| Formula | Space group | Theory | Remark | MgCu2SiS2Se2–MgCu2SiS2Te2 mixing energy (Fmm2 endmembers as reference) [meV atom⁻¹] |
|---|---|---|---|---|
| Cu2 Mg1 S2 Se1 Si1 Te1 | Cm, no. 8 | DFT-LDA | doubtful: it includes the strain energy of another functional's geometry | 3.939 |